r²SCAN run on Sc4Mn (C2/m) finished: E_f = 0.0 eV/atom
r²SCAN+U+rVV10 run on AuCr2SbO4 (C2/m) finished: E_f = -1.6 eV/atom
r²SCAN+U run on zinc metaborate (R-3), treated as non-magnetic finished: E_f = -2.4 eV/atom
r²SCAN+rVV10 run on YSn2TaN4 (C2/c) finished: net spin moment = 0.0 μ_B/atom
r²SCAN+rVV10 run on Sc2Zr4O8Se2S (P-3m1) finished: E_f = -3.2 eV/atom
r²SCAN run on MoCo (10-1) surface (P2_1/m) finished: surface energy per unit area = 2.8 J/m2
r²SCAN+U+rVV10 run on K2VO(SeO4)2 (P2_12_12_1) finished: density = 3.30 g/cc, energy relative to competing phases = 21 meV/atom
r²SCAN run on strontium oxide (P4/nmm) finished: density = 5.16 g/cc, energy relative to competing phases = 286 meV/atom, E_coh = 5.01 eV/atom [experimental value: SrO (Fm-3m): density 4.9 g/cm³; SrO (rock salt, Fm-3m): cohesive energy 239.8 kcal/mol]